DFT results

DFT-LDA gives V4Se7S (P3m1) (spins ferromagnetic) a D(E) averaged from about 0.4 eV below to about 0.4 eV above EF of 0.722 states/eV per atom, a spin polarization around the Fermi energy of 13.18 % and a largest local magnetic moment (spin contribution) of 0.782 μB.